First-principles data

According to r2SCAN, Ir$_2$Sc$_2$B in No. 38 has a net spin moment of 0.0 μ_B/atom.

According to r2SCAN, Y$_2$SrSe$_4$ in No. 13 has a net spin moment of 0.0 μ_B/atom.

According to r²SCAN+rVV10, Ho$_2$SrTe$_4$ in No. 10 (remark: 4f moments left out) has a net spin moment of 0.0 μ_B/atom.

At the r2SCAN level, Be$_6$Ti in No. 139 shows a net spin moment of 0.1 μ_B/atom.